First-principles data

Crystal; Space group; Case; Theory; Remark; Result
wurtzite GaN; P63mc; B on Ga's site next to interstitial Li, charge +1, Cs symmetry, local vibrational mode: the 3rd highest of 9, in a phonon gap; DFT-r2SCAN; -; "fractional contribution to the kinetic energy of the mode from one nitrogen atom located 1.69 Å from the defect boron 0.23; fractional contribution to the kinetic energy of the mode from one nitrogen atom located 1.67 Å from the defect boron 0.20; fractional contribution to the kinetic energy of the mode from one nitrogen atom located 1.58 Å from the defect boron 0.19; KE(defect B)/KE(mode) 0.10; KE(defect Li)/KE(mode) 0.04; fractional contribution to the kinetic energy of the mode from one nitrogen atom located 1.79 Å from the defect boron 0.02"
boron interstitial in the subsurface region of Rh(100); -; 1.7 B atoms/nm², lowest-energy site 2.15–4.3 Å below the surface; r2SCAN+rVV10 on rescaled rev-vdW-DF2 geometries; the same calculation in rev-vdW-DF2 missed its lab check on pure metals; "ΔE_abs for BH3(g) → B(abs) + 3/2 H2(g) (negative if exothermic) -1.26 eV; energy relative to the adsorbed state B* 1.21 eV"
a bilayer of GaSe-type GaInS2 (S-Ga-In-S from the bottom) on PtSe2 in AbC CbbC stacking; -; sites lettered from the bottom, anions in capitals, strained to a common lattice; rev-vdW-DF2; "not checked against measurements; sensitive to the choice of valence shells"; "energy relative to AbC AccA stacking 84.15 meV per unit cell; vdW gap d_vdW (atomic plane to atomic plane) 3.756 angstrom"
α-Al2O3; R-3c, #167; Si–O complex (Si_Al–O_i), charge -3, C1 symmetry, further mode above the host's phonon bands: the only one, largest on an O with 4 Al as neighbours; DFT-r2SCAN; may depend on the cell's size and k-points; harmonic vibrational wavenumber 912 cm^-1
substitutionally Sb-doped MgZnO2 (Pmc21, 6.25% of Mg sites, 1.3×10²¹ cm⁻³); -; ordered (non-random) alloy, ordered array of neutral dopants, undoped-host r2SCAN cell, site point group Cs, SOC off; DFT-r2SCAN; "not checked against measurements; another form is close in energy, and other methods may prefer it"; "dopant-induced energy shift of the lowest-lying state split from the valence-band edge -0.133 eV; spectral weight in the lowest-energy level arising from valence band edge splitting 39 %; change in energy with doping of the next-to-lowest level arising from valence band edge splitting 0.070 eV; spectral weight of the second-lowest sublevel of the split valence band edge 45 %"
non-crystalline In-Ga oxide of metal composition In:Ga = 1:1; -; O atom (bonded to 3 Ga at 1.84 to 1.90 Å), non-defective cell, melt-quench realization 5; r2SCAN with semicore states; "such values missed their lab check; a learned potential made the glass"; ¹⁷O quadrupole coupling C_Q (eQV_zz/h) 5.65 MHz
Ti(NH2)3Cl + NH3 → Ti(NH2)4 + HCl (gas-phase protonolysis); -; -; collision-limit rate theory on CCSD(T)//ωB97X-D3(BJ); "the same calculation in ωB97M-V missed its lab check on rates; no saddle was found, and the real rate may be far lower"; "upper-bound log₁₀[k_∞(100 °C)/(cm³ molec⁻¹ s⁻¹)] -23.1; upper-bound log₁₀[k_∞(200 °C)/(cm³ molec⁻¹ s⁻¹)] -20.0; upper-bound log₁₀[k_∞(300 °C)/(cm³ molec⁻¹ s⁻¹)] -18.0; upper-bound log₁₀[k_∞(400 °C)/(cm³ molec⁻¹ s⁻¹)] -16.6"
polar orthorhombic (Pca21) HfO2 with Se on 1.56% of the anion sites; -; stress-free, Hf32O63Se cell, single domain, axis 1 the long one and 3 along the polarization as counted from fluorite; DFT-HSE06; not checked against measurements; "piezoelectric tensor component e33 -1.39 C m⁻²; piezoelectric tensor component e31 -1.91 C m⁻²; piezoelectric tensor component e32 -1.48 C m⁻²; piezoelectric tensor component e15 -0.33 C m⁻²; piezoelectric tensor component e24 0.57 C m⁻²"